First-principles data

monoclinic gallium oxide, Li interstitial next to a substitutional C impurity at the O site (Liᵢ–C(O)), charge 0, spin 1/2, on the O site with 4 Ga at a mean 2.01 Å, about C1 symmetry, nucleus: Ga with 5 O at 1.89 to 2.14 Å, 1 C at 2.00 Å and 1 Li at 2.27 Å, 2.0 Å from the atom with the most spin; PBEsol on HSE06 geometries (remark: this charge is never the stable one); ⁶⁹Ga nuclear quadrupole coupling eQV_zz/h: -48.7 MHz; integrated spin magnetization in the atom's Voronoi volume: -0.001 electrons
wurtzite GaN (space group P63mc), As on N's site next to Mg on Ga's site, charge 0, spin 1/2, about C3v symmetry, nucleus: Ga with 3 N at 1.92 to 1.94 Å and 1 As at 2.29 Å, 2.29 Å from the atom with the most spin, mean of 3 alike; DD-PBE0 on HSE06 geometries; ⁶⁹Ga nuclear quadrupole coupling eQV_zz/h: 12.9 MHz; integrated spin magnetization in the atom's Voronoi volume: 0.015 electrons